* monoclinic ordered PbSi$_{0.5}$Ge$_{1.5}$ in Cm, same cell size and shape as Sn$_2$SiGe$_3$: LDA DOS within ~0.2 eV of E$_F$ 0.047 states/eV per atom
* tetragonal HfZrSn$_2$As$_2$ in P4mm: SevenNet-l3i5 (machine-learned potential) shear modulus (VRH average) 28.68 GPa, E$_{Hill}$ 79.24 GPa, single-crystal elastic constant C11 155.6 GPa, single-crystal elastic constant C12 108.7 GPa, single-crystal elastic constant C13 80.99 GPa, single-crystal elastic constant C33 152.4 GPa
* tetragonal V$_2$W in I4/mmm: rev-vdW-DF2 calculated VBM–CBM gap 0.00 eV
* hexagonal KNaS in P6$_3$/mmc: MN15-L electron band mass 0.33 m_e